Computed values

We ran r2SCANh on Zn16Sn16As8P23N in P2 and found that its ΔEf is -0.26 eV per atom. We ran r2SCAN+rVV10 on AlCr2N3 in P-3m1 and found that its magnetization M is 0.00 μB/atom. When Sc3HfN in R-3m is calculated with DFT-r2SCAN (remark: the magnetic order is undecided), the maximum local moment m_max is 0.49 μB, the magnitude of the spin polarization at the Fermi level is 0.00 % and the ferromagnetic stabilization energy relative to the lowest competing magnetic order is -6 meV per magnetic atom. We ran DFT-r2SCAN on Zr2IrAl3 in R-3m and found that its ΔEf is -0.83 eV per atom. We ran DD-r2SCANH on Sc4C3 in I-43d and found that its DD-r2SCANH minimum direct gap minus fundamental gap is 0.00 eV. We ran DFT-r2SCAN on In4Nb7Mo5O24 in Cm and found that its K0 is 48 GPa. When KBa2Mg2Mn3As5 in P4/nmm is calculated with r2SCAN+rVV10, the D_calc is 4.77 g/cm^3, the E_hull (compound itself excluded from the hull) is 26 meV/atom and the cohesive energy per atom is 3.64 eV per atom. When Ga3PSe3 in C2221 is calculated with r2SCAN+rVV10, the ΔEf is -0.64 eV per atom. We ran DFT-r2SCAN on Be4BPS4(10-11) surface in R3m (remark: may be polar) and found that its surface energy γ is 1.00 J/m^2. We ran DFT-r2SCAN on the (311) surface of V2TcFe in Fm-3m and found that its surface energy γ is 2.93 J/m^2. In experiments on La2Hf2O7 (Fd-3m), the density is 7.84 g/cm³ (pyrochlore). When pyrochlore La2Hf2O7 in Fd-3m is calculated with DFT-PBEsol, the D_calc is 8.08 g/cm^3 and the E_hull (compound itself excluded from the hull) is -59 meV/atom. When Mn4NiBi2 in I4/mcm is calculated with DFT-r2SCAN, the D_calc is 8.58 g/cm^3, the E_hull (compound itself excluded from the hull) is 7 meV/atom, the cohesive energy per atom is 3.26 eV per atom and the DOS(EF) is 0.18 per eV per atom. As measured, GeO2 (rutile, P42/mnm) has a band gap of 4.6 eV. When GeO2 (germanium oxide) in Pnma is calculated with DFT-r2SCAN, the computed electronic band gap is 3.28 eV. We ran DFT-HSE06 on Sr2Si3O8 in P-1 and found that its computed electronic band gap is 5.97 eV. When Zn30OTe24S5 in P1 is calculated with HSEsol, the ΔEf is -0.63 eV per atom. When EuCo5 in Pnma is calculated with DFT-r2SCAN, the magnetization M is 0.27 μB/atom. When YIn3Se6 in R3 is calculated with DD-RSH-CAM with spin-orbit coupling, the computed electronic band gap is 1.23 eV. When ordered BeSe0.5S0.5 in P3m1 is calculated with DFT-HSE06, the valence band complexity factor Nv*K* from HSE06 is 1.1, the mh* in the lightest direction (HSE06) is 0.41 mₑ, the largest eigenvalue of the HSE06 hole effective mass tensor is 1.66 mₑ, the minimum same-k energy spacing between the topmost valence band and the next near the valence band maximum in HSE06 is 0.20 eV, the assured hole complexity factor calculated with the HSE06 hybrid functional is 1.1 and the assured valence-band density of states effective mass at the HSE06 level is 0.59 mₑ. We ran DFT-r2SCAN on BaAg2GeSeS3(0 1 0) surface in Cm and found that its surface energy γ is 0.53 J/m^2. We ran r2SCAN+rVV10 on Ni4AgBi5(3 1 1) surface in Cmcm (spin polarization neglected) and found that its surface energy γ is 0.86 J/m^2. When Ba5Ru2O9I2 in P63mc is calculated with DFT-HSE06, the computed electronic band gap is 2.56 eV. We ran r2SCAN+rVV10 on BaSrIr(1 0 -1) surface in P21/m and found that its electron work function is 2.61 eV. We ran r2SCAN+rVV10 on YBi6SbS12 in P21/m and found that its weighted surface energy of the Wulff shape is 0.44 J/m^2, its percentage of total facet area from the dominant form in the equilibrium morphology is 29 %, its flatness of the crystal's equilibrium form is 1.21, its elongation of the Wulff shape is 1.54, its equilibrium morphology sphericity is 0.88 and its E_f of a 5 nm nanoparticle is -0.577 eV per atom. We ran r2SCAN+U, scaled to measurement on Mg3HgB6O13 in R3m and found that its Eem(Mn²⁺) from r²SCAN+U is 2.33 eV.